DFT results

Compound; Space group; System; Method; Remark; Result; expt.
Cs2AlGaS4; C2; -; HSE06+BSE; -; "Eb^exc of the direct-exciton ground state 0.912 eV; index of refraction n at a wavelength of 589 nm accounting for electron-hole attraction 2.055"; -
cubic ZnO2; -; -3% [111] uniaxial strain; HSE06+BSE; -; "Eb^exc of the direct-exciton ground state 1.115 eV; lowest optically allowed excitonic transition energy 3.521 eV; index of refraction n at a wavelength of 589 nm accounting for electron-hole attraction 1.910"; -
moganite (SiO2); -; (010) plane strained biaxially by +1.6%; HSE06+BSE; -; "Eb^exc of the direct-exciton ground state 1.161 eV; index of refraction n at a wavelength of 589 nm accounting for electron-hole attraction 1.590"; "unstrained SiO2 (quartz, P3121): refractive index 1.55 (visible range); unstrained SiO2 (α-quartz, P3121): exciton binding energy 0.6 eV (single crystal, approximate, absorption edge minus first exciton peak)"
BaHfAsPO8; Cm, monoclinic; -; HSE06+BSE; -; "Eb^exc of the direct-exciton ground state 1.602 eV; lowest optically allowed excitonic transition energy 4.925 eV; index of refraction n at a wavelength of 589 nm accounting for electron-hole attraction 1.807"; -
phenanthrene (C14H10); -; under 1 GPa pressure; HSE06+BSE; -; Eb^exc of the direct-exciton ground state 0.997 eV; -
CO2; Pbcn, orthorhombic; under 4.5 GPa pressure; HSE06+BSE; -; "Eb^exc of the direct-exciton ground state 3.912 eV; index of refraction n at a wavelength of 589 nm accounting for electron-hole attraction 1.617"; CO2 (solid, Pa-3) at ambient pressure: refractive index 1.41 (at 589 nm)
C8H6Br4; P-1; -; HSE06+BSE; -; "Eb^exc of the direct-exciton ground state 1.432 eV; lowest optically allowed excitonic transition energy 2.818 eV; index of refraction n at a wavelength of 589 nm accounting for electron-hole attraction 1.980"; -
LaAlP2O6; R-3m, rhombohedral; cell parameters taken from LaAlB2O6; HSE06+BSE; doubtful; "Eb^exc of the direct-exciton ground state 0.926 eV; lowest optically allowed excitonic transition energy 4.337 eV; index of refraction n at a wavelength of 589 nm accounting for electron-hole attraction 2.214"; -